Simulation summary

r2SCAN run on Mn₂As in P4/nmm finished: elongation of the equilibrium shape = 1, flatness of the equilibrium shape = 1.155, mean surface energy of the equilibrium shape = 0.86 J/m², formation energy of a 5 nm particle = -0.251 eV per atom
r²SCAN+rVV10 run on BaZrTeO₆ in P3̄1c finished: elongation of the equilibrium shape = 1, flatness of the equilibrium shape = 1.36, share of the equilibrium shape on its main form of face = 70 %, mean surface energy of the equilibrium shape = 0.94 J/m², formation energy of a 5 nm particle = -2.458 eV per atom, sphericity of the equilibrium shape = 0.916
r²SCAN+rVV10 run on Mn₂SiS₄ olivine finished: elongation of the equilibrium shape = 1.09, flatness of the equilibrium shape = 1.275, share of the equilibrium shape on its main form of face = 32 %, mean surface energy of the equilibrium shape = 0.60 J/m², formation energy of a 5 nm particle = -0.881 eV per atom, sphericity of the equilibrium shape = 0.92
r2SCAN run on NdRuAsO in P4/nmm finished: elongation of the equilibrium shape = 1, flatness of the equilibrium shape = 1.31, share of the equilibrium shape on its main form of face = 28 %, mean surface energy of the equilibrium shape = 1.38 J/m², formation energy of a 5 nm particle = -1.827 eV per atom, sphericity of the equilibrium shape = 0.94
r2SCAN run on Cu12GaSi3 in P4/mmm finished: elongation of the equilibrium shape = 1, flatness of the equilibrium shape = 1.03, mean surface energy of the equilibrium shape = 1.265 J/m², formation energy of a 5 nm particle = 0.069 eV per atom, sphericity of the equilibrium shape = 0.90
r²SCAN+rVV10 run on Ba3CaGe2 in Ibam finished: elongation of the equilibrium shape = 1.08, flatness of the equilibrium shape = 1.013, share of the equilibrium shape on its main form of face = 73 %, mean surface energy of the equilibrium shape = 0.58 J/m², formation energy of a 5 nm particle = -0.473 eV per atom, sphericity of the equilibrium shape = 0.92
r2SCAN run on Y₄MgS₂ in Cmcm finished: elongation of the equilibrium shape = 1.12, flatness of the equilibrium shape = 1.07, share of the equilibrium shape on its main form of face = 50 %, mean surface energy of the equilibrium shape = 0.924 J/m², formation energy of a 5 nm particle = -1.119 eV per atom, sphericity of the equilibrium shape = 0.91
r2SCAN run on Mg₂Ir₅B₂As in P4/mbm finished: elongation of the equilibrium shape = 1.46, flatness of the equilibrium shape = 1, share of the equilibrium shape on its main form of face = 62 %, mean surface energy of the equilibrium shape = 1.346 J/m², formation energy of a 5 nm particle = -0.313 eV per atom, sphericity of the equilibrium shape = 0.88
r²SCAN+rVV10 run on Ta7S12 in C2/m finished: elongation of the equilibrium shape = 1.01, flatness of the equilibrium shape = 5.55, share of the equilibrium shape on its main form of face = 73 %, mean surface energy of the equilibrium shape = 0.49 J/m², formation energy of a 5 nm particle = -1.128 eV per atom, sphericity of the equilibrium shape = 0.59
r2SCAN run on PaCr2B6 in Immm finished: elongation of the equilibrium shape = 1.11, flatness of the equilibrium shape = 1.1, share of the equilibrium shape on its main form of face = 45 %, mean surface energy of the equilibrium shape = 2.82 J/m², formation energy of a 5 nm particle = -0.405 eV per atom, sphericity of the equilibrium shape = 0.94
r²SCAN+rVV10 run on Rb₂Bi₃ in Fmmm finished: elongation of the equilibrium shape = 1.03, flatness of the equilibrium shape = 1.251, mean surface energy of the equilibrium shape = 0.25 J/m², formation energy of a 5 nm particle = -0.297 eV per atom, sphericity of the equilibrium shape = 0.89
r²SCAN+rVV10 run on NaSr2Ta3O9 in P-3m1 finished: elongation of the equilibrium shape = 1, flatness of the equilibrium shape = 1, share of the equilibrium shape on its main form of face = 26 %, mean surface energy of the equilibrium shape = 1.526 J/m², formation energy of a 5 nm particle = -2.973 eV per atom, sphericity of the equilibrium shape = 0.97
r2SCAN run on HfGe in Pnma finished: elongation of the equilibrium shape = 1.11, flatness of the equilibrium shape = 1.05, share of the equilibrium shape on its main form of face = 50 %, mean surface energy of the equilibrium shape = 1.30 J/m², formation energy of a 5 nm particle = -0.489 eV per atom, sphericity of the equilibrium shape = 0.88
r2SCAN run on ZrMnSi in Pnma finished: elongation of the equilibrium shape = 1.03, flatness of the equilibrium shape = 1, share of the equilibrium shape on its main form of face = 33 %, mean surface energy of the equilibrium shape = 2.03 J/m², formation energy of a 5 nm particle = -0.509 eV per atom, sphericity of the equilibrium shape = 0.95
r2SCAN run on CrNi₆In in P4/mmm finished: elongation of the equilibrium shape = 1, flatness of the equilibrium shape = 1.16, mean surface energy of the equilibrium shape = 1.92 J/m², formation energy of a 5 nm particle = 0.173 eV per atom, sphericity of the equilibrium shape = 0.93
r2SCAN run on CsSrFe4As4 in P4/mmm finished: elongation of the equilibrium shape = 1, flatness of the equilibrium shape = 2.456, share of the equilibrium shape on its main form of face = 63 %, mean surface energy of the equilibrium shape = 0.47 J/m², formation energy of a 5 nm particle = -0.403 eV per atom, sphericity of the equilibrium shape = 0.79